{"compound": "Ir2Si", "space_group": "Fm-3m", "system": "Si-site As, 1-in-8 replacement", "method": "SG4", "N(E) within ~0.4 eV of EF [states/eV per atom]": 0.761}